DFT results

We ran PBEsol on Ni3Sb (P6_3/mmc, no. 194) and found that its formation energy from the elements is -0.17 eV per atom. As measured, Ni3Sb (δ, Pmmn) has a formation enthalpy of -75.3 kJ/mol, or -0.195 eV/atom.
We ran LDA on TiNbMo5 (Fmm2, no. 42) and found that its density of states N(E) averaged over approximately EF ± 0.2 eV is 0.806 states/eV per atom.
When Lu5Se4O (I4/mmm, no. 139) is calculated with r²SCAN+D3(BJ), the density of states N(E) averaged over approximately EF ± 0.2 eV is 0.381 states/eV per atom.
When HfPt2Se6 (C2/m, no. 12) is calculated with HSEsol, the calculated minimum direct band gap is 1.535 eV.